crystal	symmetry	system	method	remark	energy relative to the ferromagnetically initialized state [meV per Fe atom]
CaFe$_2$BiO$_6$	R3, rhombohedral	no spin	MS-B86bl	doubtful: it includes the strain energy of another functional's geometry	545.2
Zr$_4$FeN$_2$	Cmcm, orthorhombic	spins alternating (001) planes	r2SCAN	doubtful: it includes the strain energy of another functional's geometry	4.85
Fe$_4$PdPtB$_4$	P4/m, tetragonal	spins alternating (001) planes	HSE06	doubtful: it includes the strain energy of another functional's geometry	-32.44
ordered FeIn$_{0.5}$Ga$_{1.5}$Se$_4$	C2, monoclinic	no spin	WC	doubtful: it includes the strain energy of another functional's geometry	1314